{"formula": "HfZrGe2O8", "sg": "I-4", "xc": "GGA-PBE", "remark": "doubtful", "hole effective mass mh* harmonically averaged over directions [m_0]": 1.482}
{"formula": "niobium oxide trichloride (NbOCl3)", "sg": "P4_2/mnm", "case": "pressure: 1.5 GPa", "xc": "LDA", "hole effective mass mh* harmonically averaged over directions [m_0]": 1.159}
{"formula": "PbZnTe2", "sg": "P6_3mc", "xc": "LDA", "conduction-band effective mass [m_0]": 0.20}
{"formula": "CoPtCu2", "sg": "P4mm", "xc": "GGA-PBEsol", "density [g/cm^3]": 13.01, "average nearest-neighbor distance [Å]": 2.507, "lattice constant a [Å]": 2.662, "unit-cell edge length c [Å]": 6.865, "mean distance between the platinum site and the 12 closest atoms [Å]": 2.626}
{"formula": "Al2PAs", "sg": "P3m1", "case": "+0.5% uniaxial strain along [11-20]", "xc": "r²SCAN", "lowest optical-branch frequency at the BZ center (negative for an imaginary mode) [cm^-1]": 52.52, "mean electronic dielectric constant ε∞": 7.788, "polarization-averaged long-wavelength refractive index": 2.791}
{"formula": "Pt5S7Se3", "sg": "P3m1", "case": "P3m1 order with 20% unlike pairs", "xc": "rev-vdW-DF2", "lattice constant a [Å]": 3.641, "unit-cell edge length c [Å]": 24.63, "density [g/cm^3]": 8.438, "average nearest-neighbor distance [Å]": 2.443}
{"formula": "AlB3N2P2", "sg": "R3m", "xc": "GFN1-xTB (tight binding)", "remark": "without LO-TO splitting", "ω_max(Γ) [cm^-1]": 869}
{"formula": "Ag5InPO6", "sg": "P312", "case": "lattice fixed to that of Ag5InAsO6", "xc": "LAK", "DOS near EF (about ±0.4 eV) [states/eV per atom]": 0.150}
{"formula": "ordered NaBr0.25Cl0.75", "sg": "Pm-3m", "case": "(001) biaxial strain, ε = +3%", "xc": "GGA-PBE", "strain energy per atom [meV atom⁻¹]": 5.062, "mean in-plane stress (negative in compression) [GPa]": 1.241}
{"formula": "WMo3S3Te5", "sg": "Cm", "xc": "rVV10", "hole effective mass mh* harmonically averaged over directions [m_0]": 1.920}
{"formula": "TiTaMoAl9", "sg": "Fmm2", "xc": "PET-OMat-S (machine-learned potential)", "bulk modulus B [GPa]": 125}
{"formula": "CaLuMn2O6", "sg": "Pmc2_1", "xc": "PBE+U", "net spin moment [μB per atom]": 0.70}